{"compound": "Ba2S3", "space_group": "I41md, No. 109", "system": "positive charge carriers (holes)", "method": "HSE06 + SOC", "thermoelectric power at 300 K and a carrier density of 1e+18 cm⁻³ [μV/K]": 634, "thermoelectric power at 300 K and a carrier density of 1e+19 cm⁻³ [μV/K]": 436, "thermoelectric power at 300 K and a carrier density of 1e+20 cm⁻³ [μV/K]": 238, "thermoelectric power at 300 K and a carrier density of 1e+21 cm⁻³ [μV/K]": 59}
{"compound": "AuAlSe2", "space_group": "P42/m, No. 84", "system": "positive charge carriers (holes)", "method": "HSE06 + SOC", "thermoelectric power at 300 K and a carrier density of 1e+18 cm⁻³ [μV/K]": 511, "thermoelectric power at 300 K and a carrier density of 1e+19 cm⁻³ [μV/K]": 315, "thermoelectric power at 300 K and a carrier density of 1e+20 cm⁻³ [μV/K]": 137, "thermoelectric power at 300 K and a carrier density of 1e+21 cm⁻³ [μV/K]": 34}